Calculated properties

MoO2Cl2 adsorbed on hydroxylated hexagonal La2O3(0001), with 10.0 OH per nm² (coverage 0.83 per nm², intact) was studied in r2SCAN+rVV10 (remark: partly dissociated, with a bond stretched by over 18%; one of several forms of this termination; the surface is metastable, as it has a lower form; a bond of the surface opens), where its shortest bond from adsorbate Cl to surface La equals 3.10 Å, its shortest bond from adsorbate O to surface La equals 2.70 Å, its shortest bond from adsorbate Mo to surface O equals 1.86 Å, its shortest hydrogen bond (O-H···Cl, from the surface's H to the acceptor) equals 2.18 Å, its largest change in Mo-Cl bond length on adsorption equals 0.431 Å and its largest change in Mo-O bond length on adsorption equals 0.059 Å.